First-principles data

* MgHf₅Ru₆ [Immm]: DFT (r2SCAN) average imaginary part of the interband relative permittivity (800–2500 nm) 16
* V₂Fe₃ [I4/mmm]: DFT (r2SCAN) average imaginary part of the interband relative permittivity (800–2500 nm) 35
* Sr₂CaPd₃Sb₄ [P-4m2]: r2SCAN+rVV10 average imaginary part of the interband relative permittivity (800–2500 nm) 23
* Sc₂MnInC [P4/mmm]: DFT (r2SCAN) average imaginary part of the interband relative permittivity (800–2500 nm) 18
* Mg2Cu4Au3 [C2/m]: DFT (r2SCAN) average imaginary part of the interband relative permittivity (800–2500 nm) 27
* ThSbSe [P4/nmm]: r2SCAN+rVV10 average imaginary part of the interband relative permittivity (800–2500 nm) 11
* MgAu8In2 [Immm]: DFT (r2SCAN) average imaginary part of the interband relative permittivity (800–2500 nm) 43
* HfTiC [Pmmn]: DFT (r2SCAN) average imaginary part of the interband relative permittivity (800–2500 nm) 27
* Zr₂Rh [I4/mmm]: DFT (r2SCAN) average imaginary part of the interband relative permittivity (800–2500 nm) 42
* BaPd₃Au₉ [C2/m]: DFT (r2SCAN) average imaginary part of the interband relative permittivity (800–2500 nm) 35
* V₂WRu [P4/mmm]: DFT (r2SCAN) average imaginary part of the interband relative permittivity (800–2500 nm) 75
* MoRh₂Pt [Amm2]: DFT (r2SCAN) average imaginary part of the interband relative permittivity (800–2500 nm) 58
* Ti₄AuSnC₂ [P-6m2]: DFT (r2SCAN) average imaginary part of the interband relative permittivity (800–2500 nm) 39
* La2Cu3GaAl4 [P-4m2]: DFT (r2SCAN) average imaginary part of the interband relative permittivity (800–2500 nm) 27
* Mg₂Au₈Al [Immm]: DFT (r2SCAN) average imaginary part of the interband relative permittivity (800–2500 nm) 48
* TaBS [R-3m]: r2SCAN+rVV10 average imaginary part of the interband relative permittivity (800–2500 nm) 19
* Pd₅Ag₂Sb [I4/mmm]: DFT (r2SCAN) average imaginary part of the interband relative permittivity (800–2500 nm) 42
* Pd₉Ga₂Sb [P4/mmm]: DFT (r2SCAN) average imaginary part of the interband relative permittivity (800–2500 nm) 42
* Sc₄SiS₂ [Cmcm]: DFT (r2SCAN) average imaginary part of the interband relative permittivity (800–2500 nm) 25
* La₂Pt₅Cu₅ [Pmmm]: DFT (r2SCAN) average imaginary part of the interband relative permittivity (800–2500 nm) 32
* ScCo₂IrB [P4/mmm]: DFT (r2SCAN) average imaginary part of the interband relative permittivity (800–2500 nm) 24
* In₃SnSe₄ [I4/mmm]: r2SCAN+rVV10 average imaginary part of the interband relative permittivity (800–2500 nm) 14
* Ti7VN8 [Fm-3m]: DFT (r2SCAN) average imaginary part of the interband relative permittivity (800–2500 nm) 36
* AuSbTe [P3m1]: r2SCAN+rVV10 average imaginary part of the interband relative permittivity (800–2500 nm) 93
* La₄InGe₂ [I-42d]: DFT (r2SCAN) average imaginary part of the interband relative permittivity (800–2500 nm) 30
* TiCo₄Al₃ [I4/mmm]: DFT (r2SCAN) average imaginary part of the interband relative permittivity (800–2500 nm) 17
* GeNb2Se6 [C2/m]: r2SCAN+rVV10 average imaginary part of the interband relative permittivity (800–2500 nm) 9.5
* Cu₂AsSeS₂ [Cmc2₁]: DFT (r2SCAN) average imaginary part of the interband relative permittivity (800–2500 nm) 8.3
* LaIr₂Ge₂ [P4/nmm]: DFT (r2SCAN) average imaginary part of the interband relative permittivity (800–2500 nm) 32
* TiMnAl6 [P4/mmm]: DFT (r2SCAN) average imaginary part of the interband relative permittivity (800–2500 nm) 31
* Sc₂Rh₅Sn [Pbam]: DFT (r2SCAN) average imaginary part of the interband relative permittivity (800–2500 nm) 38
* MgIr [C2/m]: DFT (r2SCAN) average imaginary part of the interband relative permittivity (800–2500 nm) 16